[harmonic transition-state theory on r²SCAN+rVV10//rev-vdW-DF2] the reaction Ta((CH3)3CN)* → Ta* + (CH3)3CN* on Al-terminated Al3Ta(110) precovered with 17.2 Al per nm², 1.4 nm² cell (remark: the same calculation in rev-vdW-DF2 missed its lab check on clean surfaces' barriers; the surface itself rearranges; an adsorbed state may be short-lived; the barrier may be far too high, as the path may not begin at the reactant's lowest pose; a lower path, on which other bonds change too, may exist; only an estimate, as no saddle converged): log10 k_b (s⁻¹ per site, unit coverages) at 300 °C = -4.6
[harmonic transition-state theory on r²SCAN+rVV10//rev-vdW-DF2] reaction Ru(C2H5)Cp(CO)2* → Ru(CH3CH)Cp(CO)2* + H* on Ru(10-11) (remark: the same calculation in rev-vdW-DF2 missed its lab check on barriers; an adsorbate's ring lies on the surface, and has nearly left its metal; the barrier may be far too high, as the path may not begin at the reactant's lowest pose): log10 k_b (s⁻¹ per site, unit coverages) at 300 °C = -3.9
[harmonic transition-state theory on RPBE//rev-vdW-DF2] reaction cod* → cyclo[CH2CH2CHCHCH2CHCHCH]* + H* on Al/Cu-terminated θ-CuAl2(101), cod: 1,5-cyclooctadiene: log10 k_b (s⁻¹ per site, unit coverages) at 300 °C = 5.8, log10 of the reactive sticking coefficient at 300 °C = -15.6
[harmonic transition-state theory on rev-vdW-DF2] MoSi₂(101̄1) surface reaction SiBr₂CH₃* → SiBrCH₃* + Br* (hexagonal crystal structure, Si-terminated slab) (remark: this method missed its lab check on barriers; the surface itself rearranges; no saddle, as the path falls straight to the products): log10 k_b (s⁻¹ per site, unit coverages) at 300 °C = 4.7
[harmonic transition-state theory on r²SCAN+rVV10//rev-vdW-DF2] reaction RuF₅* + AlH₂* → RuF₄* + AlH₂F* on the Al/Ru-terminated RuAl(110) surface (remark: the same calculation in rev-vdW-DF2 missed its lab check on barriers; the energy of spin polarization is rev-vdW-DF2's; the saddle has no imaginary mode on a rigid slab; the slab's lower magnetic state isn't used): log10 k_b (s⁻¹ per site, unit coverages) at 300 °C = -10.4
[harmonic transition-state theory on RPBE//rev-vdW-DF2] Ni(PF₃)₄(ads) → Ni(PF₃)₃(ads) + PF₃(ads) on Ni₂Al₃(101̄1) with Al termination (remark: an adsorbate has partly split; only an estimate, as no saddle converged): log10 k_b (s⁻¹ per site, unit coverages) at 300 °C = -14.0
[harmonic transition-state theory on r²SCAN+rVV10//rev-vdW-DF2] the reaction Ni(PF3)3* → Ni(PF3)2* + PF3* on Ni/Si-terminated NiSi(010) (axes b < a < c) (remark: the same calculation in rev-vdW-DF2 missed its lab check on barriers): log10 k_b (s⁻¹ per site, unit coverages) at 300 °C = 5.7
[harmonic transition-state theory on rev-vdW-DF2] dissociation of adsorbed SiH₃Cl into adsorbed SiH₂Cl and H on Co/Si-terminated CoSi(100) with 8.5 preadsorbed Cl atoms per nm², supercell area of 1.17 nm² (remark: this method missed its lab check on clean surfaces' barriers; the surface itself rearranges; the layer rearranges into a higher form than its reference, and a lower one may exist): log10 k_b (s⁻¹ per site, unit coverages) at 300 °C = 9.5
[harmonic transition-state theory on rev-vdW-DF2] bond scission SiH₂Cl₂* → SiH₂Cl* + Cl* on the δ-Ni₂Si(100) slab (b < a < c) terminated in Ni and precovered with 22.9 Ni per nm², supercell area of 1.05 nm² (remark: this method missed its lab check on clean surfaces' barriers; the path may rise further; only an estimate, as no saddle converged; further bonds break past the saddle): log10 k_b (s⁻¹ per site, unit coverages) at 300 °C = -7.1, log10 of the reactive sticking coefficient at 300 °C = 0.0
[harmonic transition-state theory on r²SCAN+rVV10//rev-vdW-DF2] SiH₃Cl(ads) → SiH₃(ads) + Cl(ads) on NbSi₂(101̄2) (Si termination, Si precoverage 13.7 nm⁻²), supercell area of 1.53 nm² (remark: the same calculation in rev-vdW-DF2 missed its lab check on clean surfaces' barriers; the surface itself rearranges; the layer has a lower arrangement that the search missed): log10 k_b (s⁻¹ per site, unit coverages) at 300 °C = -3.3
[harmonic transition-state theory on optB88-vdW//rev-vdW-DF2] reaction Ir(C2H4)2(Cp)* → Ir(C2H4)2* + (Cp)* on Ir(100) (remark: the same calculation in rev-vdW-DF2 missed its lab check on barriers; a bond is so stretched that an adsorbate may be little more than its pieces; DFT didn't follow the whole path): log10 k_b (s⁻¹ per site, unit coverages) at 300 °C = -24.4
[harmonic transition-state theory on optB88-vdW//rev-vdW-DF2] Co(tmeda)(CH₃)Cl* + H* -> Co(tmeda)Cl* + CH₄* on the (0001) surface of cobalt, tmeda: tetramethylethylenediamine (remark: the same calculation in rev-vdW-DF2 missed its lab check on barriers; a pose with a barely broken bond is lower; the barrier may be far too high, as the path may not begin at the reactant's lowest pose; only an estimate, as no saddle converged; further bonds break past the saddle): log10 k_b (s⁻¹ per site, unit coverages) at 300 °C = -8.1
[harmonic transition-state theory on r²SCAN+rVV10//rev-vdW-DF2] elementary step MoI₄* → MoI₃* + I* on β-Mo₂N(001) (Mo/N termination) (remark: the same calculation in rev-vdW-DF2 missed its lab check on barriers; the program warned about an electronic state; it probably has a faster way to split; no saddle, as the path falls straight to the products; a reactant or product has no intact minimum; further bonds break past the saddle): log10 k_b (s⁻¹ per site, unit coverages) at 300 °C = 10.5
[harmonic transition-state theory on rev-vdW-DF2] reaction MoO(acac)2(OH)* + H* → MoO(acac)2* + H2O* on Mo(111), acac: acetylacetonate (remark: this method missed its lab check on barriers; the barrier may be far too high, as the path may not begin at the reactant's lowest pose; only an estimate, as no saddle converged): log10 k_b (s⁻¹ per site, unit coverages) at 300 °C = -1.9
[harmonic transition-state theory on optB88-vdW//rev-vdW-DF2] elementary step acac* + CH₃CH₂OH* -> Hacac* + CH₃CH₂O* on the Cu(111) surface, Hacac: acetylacetone (enol), acac: acetylacetonate (remark: the same calculation in rev-vdW-DF2 missed its lab check on barriers): log10 k_b (s⁻¹ per site, unit coverages) at 300 °C = 10.4
[harmonic transition-state theory on optB88-vdW//rev-vdW-DF2] the reaction SiF4* → SiF3* + F* on Si-terminated Mo3Si(110) precovered with 14.8 Si per nm², 1.35 nm² cell (remark: the same calculation in rev-vdW-DF2 missed its lab check on clean surfaces' barriers; the surface itself rearranges; the layer rearranges into a higher form than its reference, and a lower one may exist; an adsorbed state may be short-lived; the layer has a lower arrangement that the search missed): log10 k_b (s⁻¹ per site, unit coverages) at 300 °C = -5.3